{"formula": "polar o-phase (Pca21) HfO2 (001) film with 8 layers of metal ions and vacuum on both sides", "case": "polar axis ∥ c, 2 (O → 2 F)/26 Å² on each face, +/− faces defined by as-cut P", "xc": "r²SCAN+rVV10", "remark": "not checked against measurements; the film left that phase as it relaxed, and what it became depends on the search", "cation layer 7 effective coordination number (layers numbered from the +P face)": 6.8, "cation layer 8 effective coordination number (layers numbered from the +P face)": 6.9}
{"formula": "polar o-phase (Pca21) Hf0.5Zr0.5O2 (001) film with 8 layers of metal ions and vacuum on both sides", "case": "polarization along the c axis, alternating Hf/Zr layers, per 26 Å² surface cell: 2 adsorbed H2O per side, 1 H⁺ moved from the positive to the negative side", "xc": "r²SCAN+rVV10", "remark": "not checked against measurements", "cation layer 7 effective coordination number (layers numbered from the +P face)": 6.7, "cation layer 8 effective coordination number (layers numbered from the +P face)": 6.8}
{"formula": "polar o-phase (Pca21) ZrO2 (111) film with 8 layers of metal ions and vacuum on both sides", "case": "P ∥ c, OH⁻(ads) on the P+ face and H⁺(ads) on the P− face, 1 of each per 46 Å² cell", "xc": "r²SCAN+rVV10", "remark": "not checked against measurements", "cation layer 7 effective coordination number (layers numbered from the +P face)": 6.7, "cation layer 8 effective coordination number (layers numbered from the +P face)": 5.8}